DFT results

Q: What does PET-OMat-S (machine-learned potential) give for orthorhombic ordered Hf₀.₅Zr₀.₅As₂ (Pmn2₁, no. 31)?
A: The VRH shear modulus G is 66.44 GPa and the VRH Young's modulus is 166.2 GPa.

Q: What does PBE give for a (112̄0)-oriented surface of rhombohedral ordered ZnS₀.₅Te₀.₅ (R3m, no. 160) (6.2 Å slab)?
A: The surface energy per unit area is 0.2 J/m2.

Task: estimate the SevenNet-l3i5 (machine-learned potential) result for a (101̄0)-oriented surface of hcp aluminum (P6₃/mmc, no. 194) (9.8 Å slab).
Answer: surface energy per unit area 0.7 J/m2
In experiments on Al (fcc, Fm-3m), the mean surface energy is 1.1 J/m².

Q: What does PBEsol give for a neutral Ga vacancy (site 3 of 4) in InGa4Sb5 (Cm) (30-atom cell)?
A: The theoretical HOMO-LUMO energy gap ΔEHL is 0.000 eV.

Task: estimate the SevenNet-l3i5+D3(BJ) (machine-learned potential) result for Bi2AlGaO6 (R3).
Answer: cell volume per atom 12 Å³/atom

Q: What does PET-OMat-S (machine-learned potential) give for tetragonal CoNiIn₂ (P4/mmm, no. 123)?
A: The VRH shear modulus G is 38.39 GPa, the VRH Young's modulus is 103.6 GPa, the elastic stiffness c11 is 138.6 GPa, the elastic stiffness c12 is 101.7 GPa, the elastic stiffness c13 is 103.7 GPa and the elastic stiffness c33 is 140.1 GPa.

Q: What does MACE-MPA-0 (machine-learned potential) give for tetragonal Pb₂SnSe₂Te (I4/mmm, no. 139)?
A: The cell volume per atom is 31 Å³/atom.

Q: What does r2SCAN give for a (111)-oriented surface of AuCu3-type LuGa₃ (12.0 Å slab)?
A: The average nearest-neighbor distance is 2.875 angstrom, the vertical distance between the film's topmost and bottommost nuclei is 9.876 angstrom and the min. internuclear distance is 2.792 angstrom.